DFT results

| Formula | Space group | Case | Functional | Remark | Result | measured |
|---|---|---|---|---|---|---|
| CrSiSe₃ | R3̄ | - | r2SCAN+rVV10 | - | frequency of the highest phonon mode 578 cm⁻¹; arithmetic mean of the phonon frequencies 211 cm⁻¹; equivalent Debye temperature for the first phonon frequency moment 405 K; largest phonon band gap 134 cm⁻¹; zero-point vibrational energy 39.3 meV/atom; specific heat at constant volume at 298 K 0.354 kJ/(kg K) | - |
| CuMgGeO4 | Imma | - | r2SCAN | - | distance to the convex hull 66 meV/atom; E_coh 4.81 eV per atom; calculated density 5.12 g/cm3 | - |
| Zn₂(SeO₃)F₂ | Pnma | - | r2SCAN | - | formation energy -1.74 eV per atom | - |
| CrO(PO₄) | Pnma | - | HSE06 | - | electronic part of the relative permittivity (εel) 3.54; index of refraction (n) 1.88; optical anisotropy Δn 0.172; reflectance in the transparent region below the gap 0.093; optical polarizability 9.18 Å³ per formula unit | - |
| BaPtSi | P2₁3 | conduction-band electrons | r2SCAN with spin–orbit coupling | The undoped crystal's own electrons and holes change the coefficient by 10 μV/K or more up to 10²¹ per cm³ at 300 K, up to 10²¹ at 600 K and up to 10²¹ at 900 K, and the second set's often at heavier doping and lower temperature too. Those values, of which some even have their sign reversed, hang on the overlap, and on giving electrons and holes the same relaxation time. HSE06 gives these bands no gap | thermoelectric power (TEP) at 300 K with doping of 1e+18 per cubic centimetre 5 μV K⁻¹; thermoelectric power (TEP) at 300 K with doping of 1e+19 per cubic centimetre 5 μV K⁻¹; thermoelectric power (TEP) at 300 K with doping of 1e+20 per cubic centimetre 5 μV K⁻¹; thermoelectric power (TEP) at 300 K with doping of 1e+21 per cubic centimetre 5 μV K⁻¹ | - |
| LaInWO₆ | P3̄1c | positive charge carriers (holes) | HSE06 with spin–orbit coupling | The holes are so heavy that they may hop rather than move in bands, which the calculation assumes | (S²σ/τ)_max at T = 300 K 14 ×10¹⁰ W/(m K² s); (S²σ/τ)_max at T = 600 K 18 ×10¹⁰ W/(m K² s); (S²σ/τ)_max at T = 900 K 18 ×10¹⁰ W/(m K² s) | - |
| Rb2SnAs2 | Ibam | electrons | r2SCAN with spin–orbit coupling | - | thermoelectric power (TEP) at 300 K with doping of 1e+18 per cubic centimetre -401 μV K⁻¹; thermoelectric power (TEP) at 300 K with doping of 1e+19 per cubic centimetre -253 μV K⁻¹; thermoelectric power (TEP) at 300 K with doping of 1e+20 per cubic centimetre -194 μV K⁻¹; thermoelectric power (TEP) at 300 K with doping of 1e+21 per cubic centimetre -92 μV K⁻¹ | - |
| lithium dihydrogen phosphite (LiH₂PO₃) | Pna2₁ | - | r2SCAN | - | centre of the most intense infrared absorption band 2646 cm⁻¹; IR intensity of the most intense mode 1918 km/mol; total infrared intensity 6206 km/mol; highest polar LO phonon frequency 2757 cm⁻¹ | - |
| V₂MoO₈ | Cmm2 | conduction-band electrons | r2SCAN with spin–orbit coupling | The undoped crystal's own electrons and holes change the coefficient by 10 μV/K or more up to 10¹⁸ per cm³ at 900 K, and the second set's often at heavier doping and lower temperature too. Those values hang on the gap, and on giving electrons and holes the same relaxation time. r2SCAN usually makes a gap too narrow. HSE06 gives these bands a gap of 2.12 eV | thermoelectric power (TEP) at 900 K with doping of 1e+18 per cubic centimetre -590 μV K⁻¹; thermoelectric power (TEP) at 900 K with doping of 1e+19 per cubic centimetre -528 μV K⁻¹; thermoelectric power (TEP) at 900 K with doping of 1e+20 per cubic centimetre -333 μV K⁻¹; thermoelectric power (TEP) at 900 K with doping of 1e+21 per cubic centimetre -146 μV K⁻¹ | - |
| Ti3GaC2 | P63/mmc | - | HSE06 with spin–orbit coupling | - | intrinsic a-axis conductivity normalised by the relaxation time τ at 300 K 420 ×10¹⁸ per Ω m s; intrinsic a-axis conductivity normalised by the relaxation time τ at 600 K 420 ×10¹⁸ per Ω m s; intrinsic a-axis conductivity normalised by the relaxation time τ at 900 K 420 ×10¹⁸ per Ω m s | - |
| La₂MgO₄ | I4/mmm | - | r2SCAN | - | distance to the convex hull 42 meV/atom; E_coh 6.43 eV per atom; calculated density 6.40 g/cm3 | - |
| RuTe2 | Pa-3 | - | r2SCAN | - | distance to the convex hull 11 meV/atom; E_coh 4.00 eV per atom; calculated density 8.85 g/cm3; spin-orbit-corrected formation energy per atom -0.375 eV per atom | density 9.066 g/cm³ (pyrite), formation enthalpy -179 kJ/mol (pyrite type, 298 K) |